Simulation summary

SrRuIr2Ga4 (space group R-3m), 193Ir Mössbauer spectrum; r²SCAN; δ(Ir) relative to metallic Ir: -0.34 mm/s
MnPd6Sn (space group P4/mmm); r²SCAN; average Mn Bader charge: 0.96 e; average Pd Bader charge: -0.31 e; average Sn Bader charge: 0.89 e
GeHf3 (space group P4_2/n, tetragonal); r²SCAN; Hf 5d projected DOS at the Fermi level (states/eV per Hf atom): 0.86; Ge 4s projected DOS at the Fermi level (states/eV per Ge atom): 0.016; Ge 4p projected DOS at the Fermi level (states/eV per Ge atom): 0.15
BaN2Sn (space group I-42d, tetragonal); r²SCAN; energy separation between the two highest valence bands: 0.22 eV
As2CaSn2 (space group R-3m, rhombohedral); r2SCAN+rVV10; 11 component of the elastic stiffness tensor in Voigt notation: 111 GPa; 12 component of the elastic stiffness tensor in Voigt notation: 32.4 GPa; 13 component of the elastic stiffness tensor in Voigt notation: 28.4 GPa; 33 component of the elastic stiffness tensor in Voigt notation: 64.8 GPa; 44 component of the elastic stiffness tensor in Voigt notation: 46.4 GPa; 14 component of the elastic stiffness tensor in Voigt notation: -19.3 GPa
SrBe(OH)4 (space group I41/acd); r²SCAN; number of electrons in occupied 2p states per O atom: 5.1; normalized first moment of the occupied O 2p projected density of states about the VBM: -2.09 eV; number of electrons in occupied 1s states per H atom: 0.3; normalized first moment of the occupied H 1s projected density of states about the VBM: -5.15 eV
Cu3Ir2Sc4 (space group P-3m1, trigonal); r²SCAN; mean atomic volume: 16.4 Å³ per atom
FeGeMnV (space group F-43m, cubic); r²SCAN; mean atomic volume: 11.4 Å³ per atom
NbIr4Al3 (space group P4/mmm); r²SCAN; electronic DOS at the Fermi energy: 0.22 per eV per atom
ScAgAu2Zn2 (space group P-3m1); r²SCAN; electronic DOS at the Fermi energy: 0.40 per eV per atom
Co5Hf6Ru (space group Immm, orthorhombic); r²SCAN; net magnetization: 0.42 μB per atom
B4Fe3Mg (space group Cmcm, orthorhombic); r²SCAN; number of electrons in occupied 3d states per Fe atom: 6.9; occupied Fe 3d band center relative to the Fermi level: -2.45 eV; number of electrons in occupied 2p states per B atom: 2.6; occupied B 2p band center relative to the Fermi level: -4.68 eV
O20RhRu4Sr10 (space group I4/m, tetragonal); r²SCAN; Sr 4d projected DOS at the Fermi level (states/eV per Sr atom): 0.007; Rh 4d projected DOS at the Fermi level (states/eV per Rh atom): 0.26; Ru 4d projected DOS at the Fermi level (states/eV per Ru atom): 0.31; O 2p projected DOS at the Fermi level (states/eV per O atom): 0.036
AcAgCl4 (space group C2/m); r2SCAN+rVV10; calculated bandgap energy: 3.07 eV
Ac2As6Ca3U (space group C2/m, monoclinic); r2SCAN+rVV10; number of electrons in occupied 4s states per As atom: 1.6; normalized first moment of the occupied As 4s projected density of states about the VBM: -9.38 eV; number of electrons in occupied 4p states per As atom: 4.0; normalized first moment of the occupied As 4p projected density of states about the VBM: -1.38 eV
C14H13NO (space group Pc, monoclinic); r2SCAN+rVV10; distance between the nearest hydrogen and oxygen atoms: 1.01 Å; distance between the nearest hydrogen and nitrogen atoms: 1.02 Å; distance between the nearest carbon and hydrogen atoms: 1.08 Å; distance between nearest carbon atoms: 1.35 Å; distance between the nearest carbon and oxygen atoms: 1.37 Å